Calculated properties

Al₂In₂PSbAs₂ (Pm); HSE; formation energy from the elements: -0.4 eV per atom
platinum monogermanide (P4/nmm); optB88-vdW (remark: doubtful); mean Fermi speed: 7.401 10⁵ m/s
mercury indium selenide (P-42m); GGA-PBEsol; softest optical mode frequency at q = 0 (negative if unstable): 39.27 1/cm
Cu2HgSiSe4 (I-42m); GAM; highest Γ-point phonon frequency of the simulation cell: 384.1 1/cm
InZn₆Y₂ (P-3m1); GGA-PBEsol; atomic volume: 18 Å3/atom
Al₂CuAuO₄ (P-6m2); LAK; computed VBM–CBM gap: 1.5 eV
Ir₅Cr (Cmmm); MACE-MPA-0 (machine-learned potential); B_0: 378 GPa
TiLiNaTeO₆ (R3); r²SCAN; atomic volume: 12 Å3/atom
Cr2MoIr6Zn3 (Cmmm); MACE-MPA-0 (machine-learned potential); B_0: 254 GPa
Y₂AsPSe₈ (C2); rVV10; B_0: 34 GPa
orthorhombic silicon disulfide, sheared by +3.6% between the [100] and [010] axes; DSH (remark: doubtful: differences from other cells or methods may come from unequal k-meshes, smearings or other settings); computed min. direct gap: 5.169 eV
SnAgBaNaTeS₃ (P1); r²SCAN; ε_∞ (isotropic average): 5.567; directionally averaged long-wavelength refractive index: 2.360
Ca₄As₂HI (R-3m); MS-B86bl; atomic volume: 28 Å3/atom
BiBaK (F-43m); WC; softest optical mode frequency at q = 0 (negative if unstable): 80.89 1/cm
Zr₂TaCN₂ (Imm2); r²SCAN; formation energy from the elements: -1.5 eV per atom
Ta8ZrNb (P-1); r²SCAN; atomic volume: 18 Å3/atom
SnGe₄ (R3m), -0.8% strain applied along the [0001] axis; revTPSS; near-Fermi-level density of states (DOS, window half-width ≈ 0.2 eV): 0.043 states/eV per atom
HgCd₃S₃Se (Amm2); r²SCAN; hole eff. mass (directional harmonic avg.): 0.276 m₀
BeHgZn2S4 (R3m); GGA-PBEsol; C13: 50.21 GPa; C33: 158.3 GPa; C44: 27.27 GPa; ν (Hill average): 0.322; speed of sound (longitudinal, polycrystalline): 4.777 km/s; polycrystalline shear wave velocity: 2.449 km/s
W₂NbSi₆ (C222); LDA (remark: doubtful: it includes the strain energy of another functional's geometry); formation energy from the elements: -0.5 eV per atom
Zn₂Ba₃P₄ (C2/m); GGA-PBEsol; B_0: 51 GPa
K3La2TbS6 (C2/m); r²SCAN; magnetization M: 0.5 μB/atom
VCoAs (P4/nmm); r²SCAN; formation energy from the elements: -0.2 eV per atom
Ta4C2SiGe (P-6m2); TM; near-Fermi-level density of states (DOS, window half-width ≈ 0.2 eV): 0.319 states/eV per atom
HfSc₂Se₄ (Cmmm); GGA-PBEsol; Θ_D (elastic): 316.0 K
ZnBaOTe (P6₃mc); PET-OMAD-S (machine-learned potential); atomic volume: 25 Å3/atom
kotulskite (palladium monotelluride), -0.75% strain applied along the [0001] axis; HISS (remark: without LO-TO splitting); highest-frequency Γ mode without LO–TO splitting: 190 1/cm
Ga₄SiGe₃P₄ (Cm); GGA-PBEsol (remark: without LO-TO splitting); highest-frequency Γ mode without LO–TO splitting: 406 1/cm
Al₃GaN₄ (Cm), -1.5% (001) biaxial strain; PBEsol on HSE06 bands with spin–orbit coupling; 300 K electron mobility averaged over x, y and z: 810.4 cm²/(V s); mean mobility of electrons parallel to the strained plane at T = 300 K: 766.9 cm²/(V s); electron mobility μ_e normal to the strain plane at 300 K: 897.6 cm²/(V s); hole mobility at 300 K averaged over x, y and z: 51.94 cm²/(V s); hole mobility at 300 K averaged over directions in the strained plane: 59.07 cm²/(V s); p-type carrier mobility at 300 K, perpendicular to the plane of applied strain: 37.68 cm²/(V s) [measured: Al0.75Ga0.25N (alloy, P63mc): electron mobility 26 cm²/(V s) (film, 5.6e+18 carriers per cm³, n-type, Si-doped)]
Nb₂LuYO₈ (I-4); r²SCAN (remark: doubtful); conduction-band effective mass: 2.34 m₀
CdBe₄Te₅ (I-4m2), -1.6% strain applied along the [001] axis; GGA-PBEsol; computed min. direct gap: 1.575 eV
CaSrGe₂TeS₃ (Pm); MS-B86bl; conduction-band effective mass: 0.66 m₀